Calculated properties

greenockite (CdS), gallium replacing cadmium by DD-RSH-CAM (remark: this method missed its lab check) → highest stable defect charge state 1 e, lowest stable defect charge state 0.00 e
α-Ga₂O₃ [#167], hydrogen replacing oxygen by r²SCAN with HSE06 band edges (remark: this method missed its lab check) → highest stable defect charge state 1 e, lowest stable defect charge state 0.00 e
α-As2Te3 [C2/m], interstitial Li by DD-RSH-CAM (remark: a lower state may be missing; this method missed its lab check) → highest stable defect charge state 1 e, lowest stable defect charge state 0.00 e
alpha-Al2O3 [R-3c], Co on Al's site by DFT-HSE06 (remark: this method missed its lab check) → highest stable defect charge state 1 e, lowest stable defect charge state -2 e
h-BN [P63/mmc], Ni on B's site by DFT-HSE06 (remark: this method missed its lab check) → highest stable defect charge state 1 e
YAG (Y3Al5O12) [Ia-3d], interstitial Zn by DFT-HSE06 (remark: a further charge may be stable; a lower state may be missing; this method missed its lab check) → highest stable defect charge state 2 e, lowest stable defect charge state 0.00 e
α-GeTe, silicon interstitial by DFT-HSE06 (remark: a lower state may be missing; a charge may not be stable; a further charge may be stable; this method missed its lab check) → highest stable defect charge state 2 e, lowest stable defect charge state -2 e
zinc-blende InP [F-43m], Zr on In's site by r²SCAN+rVV10 with HSE06 band edges (remark: a further charge may be stable; this method missed its lab check) → highest stable defect charge state 1 e, lowest stable defect charge state 0.00 e
WO3 [P21/c], interstitial As by DFT-HSE06 (remark: a lower state may be missing; a further charge may be stable; this method missed its lab check) → highest stable defect charge state 3 e, lowest stable defect charge state 0.00 e
trigonal YOF, magnesium replacing yttrium by r²SCAN with HSE06 band edges (remark: the carriers may be the host's own; a charge may not be stable; this method missed its lab check) → highest stable defect charge state 2 e
wurtzite GaN, silicon interstitial by DD-RSH-CAM (remark: a further charge may be stable; a lower state may be missing; this method missed its lab check) → highest stable defect charge state 4 e, lowest stable defect charge state 0.00 e
α-SnO [P4/nmm], W on Sn's site by r²SCAN+rVV10 with HSE06 band edges (remark: a further charge may be stable; this method missed its lab check) → highest stable defect charge state 2 e, lowest stable defect charge state 0.00 e
3C-SiC [F-43m], Ta on C's site by r²SCAN with HSE06 band edges → highest stable defect charge state 3 e, lowest stable defect charge state 0.00 e
ordered Ge₀.₂₅Si₀.₇₅ [#115], silver replacing germanium, ordered alloy by DFT-HSE06 (remark: this method missed its lab check) → highest stable defect charge state 1 e, lowest stable defect charge state -1 e
MgO [#225], iron replacing magnesium by DFT-HSE06 (remark: a charge may not be stable; this method missed its lab check) → highest stable defect charge state 2 e
baddeleyite (ZrO₂), tungsten replacing zirconium by DFT-HSE06 → highest stable defect charge state 2 e, lowest stable defect charge state -1 e
zinc-blende InAs [F-43m], Be on In's site by DD-RSH-CAM (remark: this method missed its lab check) → highest stable defect charge state 0.00 e, lowest stable defect charge state -1 e
zinc-blende BP [F-43m], Cu on B's site by r²SCAN with HSE06 band edges (remark: this method missed its lab check) → highest stable defect charge state 1 e, lowest stable defect charge state -2 e
tetragonal BaTiO3 [P4mm], C on O's site, on the 2c site with 2 Ti neighbours at a mean 1.99 Å by DFT-HSE06 (remark: the perfect host is probably unstable at 0 K; a further charge may be stable) → highest stable defect charge state 4 e, lowest stable defect charge state -2 e
ordered Ga₀.₂₅Al₀.₇₅P [#215], bismuth replacing phosphorus, ordered alloy by r²SCAN with HSE06 band edges → highest stable defect charge state 1 e, lowest stable defect charge state 0.00 e
zinc-blende AlAs [F-43m], interstitial Ni by DD-RSH-CAM (remark: a lower state may be missing; a further charge may be stable; this method missed its lab check) → highest stable defect charge state 2 e, lowest stable defect charge state 0.00 e
rutile MgF₂, sulfur replacing fluorine by r²SCAN with HSE06 band edges (remark: the carriers may be the host's own; a charge may not be stable; a further charge may be stable; this method missed its lab check) → highest stable defect charge state 4 e
bixbyite In₂O₃, zinc replacing indium, Wyckoff 24d, CN = 6 (O), d_avg = 2.19 Å by DFT-HSE06 (remark: not checked against measurements) → highest stable defect charge state 2 e, lowest stable defect charge state -1 e
2H-MoSe₂ [#194], aluminum replacing molybdenum by DD-RSH-CAM (remark: this method missed its lab check) → highest stable defect charge state 0.00 e, lowest stable defect charge state -2 e